DFT results

Within LDA, ZrBr4 (zirconium(IV) bromide) (P2/c) (-1.5% (001) biaxial strain) is found to have a CBM effective mass of 2.03 mₑ.